{"compound": "Nd4Os6O19", "space_group": "No. 197", "method": "HSE", "remark": "4f levels left out", "computed Eg (direct) [eV]": 0.60}
{"compound": "Rb2NaFeO4", "space_group": "C2", "method": "r2SCAN+U", "computed band gap [eV]": 0.91}
{"compound": "MgRh4Zn2Si", "space_group": "No. 123", "method": "r²SCAN", "mean Bader basin volume V_Bader of Mg [Å^3]": 4.9, "mean Bader basin volume V_Bader of Rh [Å^3]": 17.4, "mean Bader basin volume V_Bader of Zn [Å^3]": 10.7, "mean Bader basin volume V_Bader of Si [Å^3]": 10.5}
{"compound": "Ba2CePuO6", "space_group": "No. 14", "method": "r²SCAN", "abs(m_spin) on Pu (SOC) [μB]": 3.34, "total spin moment M_spin with spin–orbit coupling (SOC) [μB per formula unit]": 3.83}
{"compound": "CaInGa6", "space_group": "Pmm2", "method": "r²SCAN", "ρλ along the worst axis [×10⁻¹⁶ Ω m²]": 26.5}
{"compound": "CaY4Pt5", "space_group": "P4/mmm", "method": "r²SCAN", "real part of the dielectric function at 633 nm": -6.2, "Im(ε) at 633 nm": 12}
{"compound": "LaTaVGe2", "space_group": "No. 119", "method": "r²SCAN", "ΔEf [eV atom⁻¹]": -0.57}
{"compound": "Cu6AuGe2", "space_group": "No. 189", "method": "r²SCAN", "cell volume per atom [Å³ per atom]": 13.4}